{"compound": "rhombohedral Sn6CuNi", "space_group": "R-3", "system": "Co at the Ni position, 1-in-4 replacement", "method": "HSE12", "density of states within about 0.4 eV of the Fermi energy [states/eV per atom]": 0.349}
{"compound": "ScRuNiSi2", "space_group": "I-4m2", "system": "neutral Ni vacancy, 25-atom cell", "method": "OFR2", "density of states within about 0.4 eV of the Fermi energy [states/eV per atom]": 0.521}
{"compound": "Ti8C3N5", "space_group": "P-1", "system": "neutral N-on-C antisite (site 2 of 2), 32-atom cell", "method": "PBEsol", "density of states within about 0.4 eV of the Fermi energy [states/eV per atom]": 0.345}
{"compound": "TiTaCo3Cu", "space_group": "R3m", "system": "W substituting for Ti, 1 in 4", "method": "PBEsol", "density of states within about 0.4 eV of the Fermi energy [states/eV per atom]": 1.320}